DFT results

hybrid DFT (HSE06) run on luzonite Ga3AlAs4 (P-43m), Er on the Al site (ErAl), an ordered alloy finished: only stable charge = 0.00 e
hybrid DFT (HSE06) run on Ge4Se3S (P-1), Si on the Ge site (SiGe), an ordered alloy, on the 2i site with 1 S + 2 Se neighbours at a mean 2.53 Å finished: only stable charge = 0.00 e
DD-RSH-CAM run on B1 PbS, Mn on the Pb site (MnPb) (remark: this method missed its lab check) finished: only stable charge = 0.00 e
hybrid DFT (HSE06) run on Ge4SeS3 (P-1), Te on the S site (TeS), an ordered alloy, on the 2i site with 3 Ge neighbours at a mean 2.43 Å finished: only stable charge = 0.00 e